First-principles data

| Crystal | Symmetry | System | Theory | Calculated largest gap near E<sub>F</sub> [eV] | Calculated energy gap between occupied and unoccupied states [eV] |
|---|---|---|---|---|---|
| CdZn5S5Se | Cm | neutral S vacancy (site 5 of 5), 36-atom cell | HSE06 | 2.486 | 2.486 |
| ZrHfS<sub>2</sub>Se<sub>2</sub> | - | 2D slab | HSE06 | 1.607 | 1.607 |
| PbSr<sub>3</sub>Te<sub>4</sub> | P4/mmm | neutral strontium self-interstitial, 32-atom simulation cell | HSE06 | 1.119 | 1.119 |
| LaFI<sub>2</sub> | - | yttrium incorporated on the lanthanum sublattice in a sheet, 1 of 9 replaced | r2SCAN+rVV10 | 3.067 | 3.067 |